Calculated properties

compound; symmetry; functional; Drude plasma energy ħΩ_p [eV]; rms Fermi velocity ⟨v_F²⟩^(1/2) [×10⁵ m/s]; figure of merit ρ0λ [×10⁻¹⁶ Ω m²]; ħω_p,min [eV]; maximum Drude plasma frequency [eV]; figure of merit ρλ along the optimal transport axis [×10⁻¹⁶ Ω m²]
Nb-V-Ru compound NbV2Ru3; Pmma; r2SCAN; 2.60; 3.09; 25.6; 1.59; 3.47; 15.7
Th-Pb compound ThPb; I4_1/amd; r2SCAN; 4.41; 5.14; 13.7; 4.31; 4.62; 13.5
Pd-Au-In compound PdAu4In; C2/m; r2SCAN; 6.61; 9.74; 11.9; 6.20; 7.23; 10.3
Sc-Pt-In compound Sc3Pt4In4; Immm; r2SCAN; 3.75; 5.70; 21.4; 2.68; 4.78; 12.6
barium gold gallium germanide BaAu2GaGe; I-4m2; r2SCAN; 5.13; 7.35; 14.7; 3.23; 5.85; 11.5
V5P2N; Pbam; r2SCAN; 1.88; 1.78; 26.5; 1.54; 2.13; 20.7
Ni5Ga2Sn; I4/mmm; r2SCAN; 4.34; 4.40; 12.7; 4.15; 4.70; 12.1
gadolinium copper oxide Gd4Cu2O; I4/mmm; r2SCAN; 2.42; 2.29; 22.9; 1.89; 2.64; 20.5
Ba-Pt-In compound BaPt2In; R-3m; r2SCAN; 4.75; 7.75; 17.9; 2.06; 5.63; 13.1
Y4MgZn3; Pmmm; r2SCAN; 3.68; 3.65; 14.6; 3.47; 3.90; 13.3
CaCu4Zn4; I4/m; r2SCAN; 5.80; 7.34; 11.8; 5.30; 6.70; 9.30
Sc3Ir3Ge2Si; P-62m; r2SCAN; 4.36; 6.82; 18.9; 1.64; 7.18; 7.31